Task: estimate the rev-vdW-DF2 result for C2H4 adsorbed on NiAl(110) exposing both Al and Ni atoms.
Answer: minimum bond length from adsorbed-species carbon to surface nickel 2.10 angstrom, length of the C–H bond in the adsorbed state 1.09 angstrom and C-C bond length of the adsorbed species 1.41 angstrom

Task: estimate the rev-vdW-DF2 result for CHCCHCHC on the (111) surface of nickel.
Answer: minimum bond length from adsorbed-species carbon to surface nickel 1.85 angstrom, length of the longest C-C bond within the adsorbed species 1.45 angstrom and r_max(C–H), adsorbate-internal bonds 1.10 angstrom

Task: estimate the rev-vdW-DF2 result for CH3CNHCH3 adsorbed at the Ni-terminated (100) face of δ-Ni2Si, with axes b < a < c.
Answer: minimum bond length from adsorbed-species carbon to surface nickel 1.87 angstrom, C-C bond length of the adsorbed species 1.50 angstrom and r_max(C–N), adsorbate-internal bonds 1.45 angstrom